Q: What does hybrid DFT (HSE06) give for a (100) film of Rb2AuCuTe2 (about 8 Å thick (on the ordered crystal's own axes), with K for the outermost Rb)?
A: The absorbed-to-incident intensity ratio I_abs/I_0 at 193 nm (free-standing film) is 11.83 %.